Calculated properties

Compound, Symmetry, System, Theory, Remark, Result
tetragonal MgHf2In3, No. 123, -, r²SCAN, -, formation energy -0.19 eV per atom
rhombohedral SrInB2O6, No. 148, "point defect Al_B, 1 in 8", GGA-PBEsol, -, density of states within about 0.4 eV of the Fermi level 0.479 states/eV per atom
trigonal Hf3Ti3C2N4, No. 156, "point defect Zr_Hf (site 3 of 3), 1 in 12", GGA-PBEsol, -, substitution energy 0.14 eV
tetragonal La2Ni4GaSi3, No. 115, "neutral point defect Ga_Ni (site 2 of 3), 30-atom cell", r²SCAN, -, mean outward shift of the defect site's first shell of neighbours 0.130 Å; largest shift of a host atom 0.138 Å
L12 VIr3, -, "point defect Cu_V, 1 in 8", GGA-PBEsol, doubtful, substitution energy 2.34 eV
(100) tetragonal MnFe2Ni3 surface, No. 129, 3.5 Å film, DFT-LDA, -, work function 4.54 eV
Al3PAs2, Pm, "Te substituting for P (site 1 of 2), 1 in 8", HSE, -, calculated widest gap near the Fermi level 1.930 eV; calculated gap between filled and empty levels 0.000 eV
Ca2Pt2Cd, -, "(010) thin film, about 9 Å thick, with Au for the outermost Pt", GGA-PBEsol, -, work function 3.95 eV
monoclinic ordered In0.125Al0.875N, No. 8, "neutral point defect V_Al (site 4 of 5), 32-atom cell", r2SCAN+D3(BJ)-ATM, -, net spin moment of the cell 3 μB; largest spin moment on one atom 0.611 μB
(111) cubic Mn3Ir surface, No. 221, 4.1 Å film, PBEsol+SOC, -, surface energy 2.56 J/m²
orthorhombic SrMg4Zn, No. 51, "neutral point defect V_Zn, 48-atom cell", HSE, -, density of states within about 0.4 eV of the Fermi level 0.417 states/eV per atom
Ag5F3Br2, C2/m, "(100) surface, 10.3 Å film", HSE, -, calculated band gap 1.53 eV
tetragonal FeCo3Ga2, No. 123, "point defect Cu_Fe, 1 in 4", GGA-PBEsol, -, substitution energy 0.62 eV
trigonal Hf2TaSe4Te2, No. 156, "neutral point defect V_Ta, 36-atom cell", HSE06+D3(BJ), -, density of states within about 0.4 eV of the Fermi level 0.199 states/eV per atom
orthorhombic ScGe3, No. 63, -, SevenNet-l3i5 (machine-learned potential), -, shear modulus (Hill average) 31.27 GPa; Young's modulus (Hill average) 83.09 GPa; Poisson's ratio (Hill average) 0.329; longitudinal speed of sound in a polycrystal 4.590 km/s; transverse speed of sound in a polycrystal 2.318 km/s; elastic Debye temperature 291.2 K
orthorhombic Ca3Nb3Ir6AlZn2, No. 22, -, r2SCAN-L, doubtful: it includes the strain energy of another functional's geometry, formation energy -0.56 eV per atom
monoclinic ordered RhAs0.5Sb0.5, No. 14, "point defect Bi_As, 25% Bi", mBEEF, -, density of states within about 0.4 eV of the Fermi level 0.438 states/eV per atom
WC-type tantalum nitride, -, "point defect H_N, 1 in 18", HISS, -, density of states within about 0.4 eV of the Fermi level 0.164 states/eV per atom
(101) tetragonal SrGa6 surface, No. 125, 11.9 Å film, r²SCAN, "doubtful: the cells may differ in a second way, such as a distortion that only some of them made, so their differences needn't come from the stated change", surface energy 0.76 J/m²
tetragonal NbNiAl2, No. 123, "point defect Cd_Al, 1 in 16", SCAN+rVV10, doubtful: it includes the strain energy of another functional's geometry, substitution energy 1.55 eV
ScRuIn, -, "(10-10) film, about 11 Å thick (on the ordered crystal's own axes)", optB88-vdW, -, work function 4.46 eV
2H-CuAlO2, P63/mmc, "S substituting for O, 1 in 16", WC, doubtful: it includes the strain energy of another functional's geometry, substitution energy 4.66 eV
(010) monoclinic ScBi2S4Cl surface, No. 12, 5.9 Å film, HSE, -, surface energy 0.74 J/m²
InGaAl2Sb4, Amm2, "Ge substituting for Ga (site 2 of 2), 1 in 4", GGA-PBEsol, doubtful, substitution energy 0.91 eV
RbGaBiH, P3m1, "Sn substituting for Bi, 1 in 9", r²SCAN, -, lattice constant a 4.479 Å; lattice constant c 6.402 Å; mean distance from the doped site to its 3 nearest neighbours 2.702 Å; change in volume per atom -0.117 %
rhombohedral ordered ZnS0.75Te0.25, No. 160, "neutral point defect Zn_i, 48-atom cell", HSE, -, calculated widest gap near the Fermi level 1.088 eV; calculated gap between filled and empty levels 1.088 eV
monoclinic CdHgZn2Se4, No. 6, "point defect Al_Hg, 1 in 4", r²SCAN, -, calculated widest gap near the Fermi level 0.946 eV; calculated gap between filled and empty levels 0.000 eV
monoclinic Cs4PdPtTe4, No. 12, -, TM, -, hole mass (harmonic mean over directions) 1.229 m_e; energy of mixing from Cs2PdTe2 and Cs2PtTe2 in the Immm structure 1.652 meV/atom
L10 VIr, -, "point defect Zn_Ir, 1 in 16", DFT-LDA, -, density of states within about 0.4 eV of the Fermi level 0.988 states/eV per atom
orthorhombic K2TlCl3, No. 71, -, GW (G₀W₀@r2SCAN), -, calculated widest gap near the Fermi level 6.225 eV; calculated gap between filled and empty levels 6.225 eV
Sc4CSe3, I4/mmm, -, PET-OMat-S (machine-learned potential), -, formation energy -1.32 eV per atom
hexagonal TiTaAl, No. 194, -, SCAN+rVV10, -, density of states within about 0.2 eV of the Fermi level 0.384 states/eV per atom